In$_{3}$Al$_{3}$P$_{5}$Bi in P3m1; DFT-LDA; theoretical band-gap energy 0.00 eV
K$_{2}$NaN$_{9}$ in C2/m; vdW-DF3-opt2; E$_{f}$ -0.21 eV atom⁻¹
In$_{2}$Ga$_{2}$TiN$_{5}$ in R3m; PET-OMat-S (machine-learned potential); lowest zone-centre optic mode frequency (negative when imaginary) 54.75 1/cm
Ba$_{4}$PoTe$_{3}$ in Pm-3m; HSE06 hybrid DFT; cell volume per atom 44.4 Å³/atom
β-V2O5 in P21/m, +2.4% biaxial strain in the (001) plane; r2SCAN+rVV10; energy relative to the unstrained structure 10.09 meV/atom; average in-plane normal stress (+ tensile, − compressive) 5.699 GPa
NbAs in R3m, on the lattice of ZrAs; OFR2; electronic density of states near the Fermi level (within about 0.2 eV) 1.058 states/eV per atom; Fermi velocity averaged over the Fermi surface 2.782 10⁵ m/s
Cd2Zn3Se5 in I-4m2; PET-OMat-S (machine-learned potential); directionally averaged lattice thermal conductivity κ$_{L}$ at room temperature 6.102 W/mK; phonon thermal conductivity κ$_{ph}$ in the plane normal to c at room temperature 6.891 W/mK; κ$_{l}$,avg (300 K, no isotope scattering) 6.237 W/mK
MgLuCuP$_{2}$ in P3m1; DFT (PBEsol); bulk modulus K 71 GPa
Pb$_{3}$CdSe$_{3}$Te in R3m; optB88-vdW; Debye temperature (elastic) 168.6 K
Pd2Ga3 in P-3m1; MACE-MPA-0 (machine-learned potential); lowest zone-centre optic mode frequency (negative when imaginary) 82.59 1/cm
LiSbS$_{2}$ in Pnma; rVV10; Debye temperature (elastic) 238.5 K
CaThIBr5 in P1; rVV10; m$_{e}$* 1.40 m0
In2PtAg in P4/mmm; HSE06 hybrid DFT; electronic density of states near the Fermi level (within about 0.2 eV) 0.245 states/eV per atom
Fr$_{2}$PdPtH$_{4}$ in Amm2; DFT (PBEsol); E$_{f}$ -0.31 eV atom⁻¹
AgAuO$_{2}$ in Cmcm; DFT (PBEsol) (remark: doubtful: it relaxed to a cell whose proportions differ from the given one's by over 8%); E$_{f}$ 0.01 eV atom⁻¹
SrAg$_{4}$Sb$_{2}$ in R-3m, +3% axial strain in the [11-20] direction; DFT (PBEsol); electronic density of states near the Fermi level (within about 0.2 eV) 0.158 states/eV per atom; energy relative to the unstrained structure 2.369 meV/atom; uniaxial stress (tension positive) 1.528 GPa
V4GaSnC2 in P-6m2; OFR2; cell volume per atom 12.4 Å³/atom
Ba$_{2}$Ga$_{3}$Si in P6/mmm, -3% equibiaxial strain in (11-20); DFT-LDA; electronic density of states near the Fermi level (within about 0.4 eV) 0.487 states/eV per atom
ordered LiCaBr$_{1.5}$Cl$_{1.5}$ in P1; HSE06 hybrid DFT; cell volume per atom 26.4 Å³/atom
Ba$_{2}$BeN$_{2}$ in I4/mmm, +0.75% axial strain in the [100] direction; DFT (PBEsol); lowest zone-centre optic mode frequency (negative when imaginary) 63.62 1/cm
CsKS in P4/nmm; PET-OMAD-S (machine-learned potential); lowest zone-centre optic mode frequency (negative when imaginary) 43.76 1/cm
XA-type Fe$_{2}$CoSi, (001) plane strained biaxially by +1.5%, remaining dimensions unchanged; r2SCAN meta-GGA; electronic density of states near the Fermi level (within about 0.2 eV) 0.581 states/eV per atom; Fermi velocity averaged over the Fermi surface 3.866 10⁵ m/s; spin polarisation near the Fermi level -25.28 %; largest on-site spin moment 2.847 Bohr magnetons; energy relative to the unstrained structure 5.860 meV/atom; average in-plane normal stress (+ tensile, − compressive) 5.775 GPa
ordered Mg$_{0.5}$Zn$_{0.5}$Se in P-4m2; SCAN+rVV10; cell volume per atom 24.1 Å³/atom
InZrCu4 in F-43m; r2SCAN+rVV10; E$_{f}$ -0.17 eV atom⁻¹
Zr$_{3}$Sn$_{2}$S$_{5}$Se$_{5}$ in P3m1; r2SCAN+D3(BJ); E$_{f}$ -1.24 eV atom⁻¹
Hg6S5Se in P3m1; r2SCAN meta-GGA; lowest zone-centre optic mode frequency (negative when imaginary) 15.43 1/cm
MgCaO$_{2}$ in R3m, at a pressure of 4 GPa; HSE06 hybrid DFT; theoretical band-gap energy 4.76 eV
ordered HgS$_{0.6}$Te$_{0.4}$ in I-4m2; MACE-MPA-0 (machine-learned potential); bulk modulus K 40 GPa
Ba$_{4}$N$_{2}$HI in R-3m; r2SCAN+rVV10; m$_{e}$* 0.75 m0
Na$_{2}$InRhCl$_{6}$ in R3; HSE06 hybrid DFT (remark: without LO-TO splitting); highest optical phonon frequency at Γ 261 1/cm
V2Se in P4/nmm; PBEsol+DMFT; largest local d moment surviving at long times in the paramagnet 0.274 Bohr magnetons; highest instantaneous on-site magnetic moment of the d electrons 1.903 Bohr magnetons; quasi-particle mass in units of the bare band mass 1.299
ZrTaTi$_{2}$Si$_{4}$ in Pm; r2SCAN meta-GGA; electron-phonon coupling strength λ 0.410; mean free path of electrons at room temperature 5.824 nm